Computed values

When the (100) surface plane of tetragonal Fe2 Ni2 Pd1 (space group P4/mbm, no. 127) (t_film = 10.1 Å) is calculated with MACE-MPA-0 (machine-learned potential), the surface energy is 2.00 J/m2.

When the (001) surface plane of theta-CuGa2 (t_film = 5.8 Å) is calculated with WC (remark: doubtful: it includes the strain energy of another functional's geometry), the surface energy is 1.01 J/m2.

We ran MACE-MPA-0 (machine-learned potential) on the (110) surface of Cr4N (space group Fdd2) (9.4 Å film) and found that its surface energy is 2.79 J/m2.

We ran DFT (PBEsol) on the (010) surface of ErSeO3Cl (space group Pnma) (6.9 Å film) and found that its surface energy is 0.36 J/m2.

We ran DFT (PBEsol) on the (100) surface plane of orthorhombic Nb4 Pt1 (space group Fmmm, no. 69) (t_film = 3.4 Å) and found that its surface energy is 2.66 J/m2.

We ran r2SCAN meta-GGA on the (110) surface plane of monoclinic Co1 Ni4 Pt2 (space group C2/m, no. 12) (t_film = 10.0 Å) (remark: doubtful: it includes the strain energy of another functional's geometry) and found that its surface energy is 2.39 J/m2.

We ran DFT (PBEsol) on the (001) surface plane of monoclinic Cr1 La2 O6 (space group C2/c, no. 15) (t_film = 8.0 Å) and found that its surface energy is 0.62 J/m2.

We ran HSE12s on the (11-20) surface of NiB4 (space group R-3m) (5.8 Å film) (remark: doubtful: it includes the strain energy of another functional's geometry) and found that its surface energy is 2.57 J/m2.

When the (100) surface of Ga5NAs4 (space group Imm2) (5.8 Å film) is calculated with DFT (PBEsol), the surface energy is 0.68 J/m2.

When the (110) surface plane of tetragonal ordered Hf0.5Ti1.5Mn (space group P4/mmm, no. 123) (t_film = 8.5 Å) is calculated with DFT (PBEsol), the surface energy is 2.24 J/m2.

When the (010) surface plane of monoclinic ScAlO3 (scandium orthoaluminate) (space group P2_1/m, no. 11) (t_film = 6.5 Å) is calculated with DFT (PBEsol), the surface energy is 1.51 J/m2.

When the (11-20) surface plane of trigonal Rh1 Y2 Zn6 (space group P-3m1, no. 164) (t_film = 11.1 Å) is calculated with DFT-LDA (remark: doubtful: it includes the strain energy of another functional's geometry), the surface energy is 1.80 J/m2.

We ran r2SCAN+SOC on the (10-11) surface plane of rhombohedral Au2 C1 Ti2 (space group R-3m, no. 166) (t_film = 7.9 Å) (remark: doubtful: it includes the strain energy of another functional's geometry) and found that its surface energy is 1.69 J/m2.

When the (101) surface plane of tetragonal In5 Sr1 Y4 (space group P4/mmm, no. 123) (t_film = 11.1 Å) is calculated with mBEEF (remark: doubtful: it includes the strain energy of another functional's geometry), the surface energy is 1.04 J/m2.

We ran DFT (PBEsol) on the (11-20) surface plane of rhombohedral C2 N2 Nb1 Ti3 (space group R3m, no. 160) (t_film = 4.6 Å) and found that its surface energy is 3.43 J/m2.

When the (110) surface plane of tetragonal Co1 Ga1 Ti2 (space group P4/mmm, no. 123) (t_film = 9.8 Å) is calculated with DFT (PBEsol), the surface energy is 1.84 J/m2.

When the (010) surface of BaSi (space group Pnma) (6.1 Å film) is calculated with DFT (PBEsol), the surface energy is 0.68 J/m2.

We ran HSE06 hybrid DFT on the (010) surface plane of orthorhombic Cu2SnS3 (dicopper tin trisulfide) (space group Imm2, no. 44) (t_film = 5.7 Å) (remark: doubtful: it includes the strain energy of another functional's geometry) and found that its surface energy is 0.26 J/m2.

When the (101) surface plane of tetragonal Ag4 Cu1 Zn5 (space group P4/mmm, no. 123) (t_film = 11.5 Å) is calculated with HSE06 hybrid DFT (remark: doubtful: it includes the strain energy of another functional's geometry), the surface energy is 1.05 J/m2.

We ran PET-MAD-S 1.6 (machine-learned potential) on the (10-10) surface of ScAuIn (space group P63/mmc) (12.4 Å film) and found that its surface energy is 1.35 J/m2.

When the (11-20) surface plane of trigonal Co3 Fe1 Pd2 (space group P3m1, no. 156) (t_film = 7.8 Å) is calculated with r2SCAN meta-GGA, the surface energy is 1.87 J/m2.

We ran PET-OMAD-S+D3(BJ) (machine-learned potential) on the (010) surface plane of monoclinic Ca1 P4 (space group P2_1/c, no. 14) (t_film = 10.3 Å) and found that its surface energy is 1.11 J/m2.

When the (11-20) surface plane of hexagonal Au1 Hf4 N2 Zn1 (space group P-6m2, no. 187) (t_film = 8.0 Å) is calculated with BEEF-vdW (remark: doubtful: it includes the strain energy of another functional's geometry), the surface energy is 1.88 J/m2.

We ran HSE06 hybrid DFT on the (010) surface of Nb3AsP2 (space group Fdd2) (7.1 Å film) (remark: doubtful: it includes the strain energy of another functional's geometry) and found that its surface energy is 2.16 J/m2.